DFT results

We ran DFT (PBEsol) on the symmetric Σ17 (530)[001] tilt boundary in bcc Mo with Mn atoms at the interface (substituting for Mo, 3.46 solute atoms per nm²) (remark: the functionals differ on the solute's moment) and found that its local magnetic moment on the Mn solute is 0.00 Bohr magnetons. When a surface Ta atom (bonded to 5 N, and to O of the adsorbate; level with the adsorbate-free surface's top heavy atom) beside intact adsorbed NO on bare cubic TaN(100), distorted (coverage 0.65 per nm²) is calculated with PBEsol ΔSCF on r2SCAN+rVV10 geometries (remark: its lab check passed, but had no case like this; the thin slab distorts; the surface is metastable, as it has a lower form; the slab is probably too thin, so it may be 0.4 eV off; its calibration, in a metal, may not carry over; a bond of the surface opens), the BE(Ta 4f7/2) relative to the Fermi edge with single-line experimental calibration is 24.13 eV.